Calculated properties

| formula | space group | case | method | remark | ΔH_f [eV per atom] |
|---|---|---|---|---|---|
| ErNiSi4 | Pbam | - | PBE | - | -0.24 |
| Cd2Co3O5 | I-4m2 | - | PBE | doubtful: it includes the strain energy of another functional's geometry | -0.74 |
| CoNi2Ge6 | P-3m1 | - | SevenNet-0 (machine-learned potential) | - | -0.21 |
| α-RbAlF4 | P4/mbm | - | LDA | - | -3.60 |
| ZrGe2O6 | C222 | - | LDA | - | -2.39 |
| TaNbP2 | Imm2 | Imm2 order with 17% unlike pairs | PET-OMAD-S (machine-learned potential) | - | -1.07 |
| Ru2PtNi | Pmmm | - | PET-OMat-S (machine-learned potential) | - | 0.11 |
| Ga2SeS | P3m1 | - | rev-vdW-DF2 | doubtful: it includes the strain energy of another functional's geometry | -0.65 |
| Na2CoHfO4 | C2/m | - | PBE | - | -2.12 |
| CdMg3S4 | P3m1 | - | PET-OMat-S+D3(BJ) (machine-learned potential) | - | -1.30 |
| TiMo | Pm-3m | - | PET-MAD-S 1.6 (machine-learned potential) | - | -0.07 |
| Nb5C6 | P63/mcm | - | LDA | - | -0.12 |